When a neutral N vacancy (V(N)) in gallium nitride (36-atom host supercell) is calculated with r2SCAN (remark: doubtful: the moment doesn't fit the electron count, so bands are partly filled on this k-mesh), the M_tot per cell is 0.555 Bohr magnetons and the highest spin moment of any atom is 0.044 Bohr magnetons.
We ran PBE on N substituting for O in TiO2 (space group P3121) (1 in 18) and found that its M_tot per cell is 1 Bohr magnetons and its highest spin moment of any atom is 0.561 Bohr magnetons.